First-principles data

| Crystal | Symmetry | Functional | Calculated band gap [eV] |
|---|---|---|---|
| LiBi2AuSe4 | C2/c | r²SCAN+rVV10 | 1.19 |